First-principles data

Ta2O5 (space group Cmmm), +3% uniaxial strain along [100] by PW91 (remark: doubtful) → electron effective mass 0.42 m_e
forsterite (magnesium orthosilicate), uniaxial strain ε = +0.75% along [100] by PBE → electron effective mass 0.40 m_e
SnGe2SiO8 (space group Immm), uniaxial strain ε = +4.5% along [001] by PBE+D3 → electron effective mass 0.24 m_e
ZnCdW2O8 (space group P2), uniaxial strain ε = +1.6% along [100] by r2SCAN → electron effective mass 1.93 m_e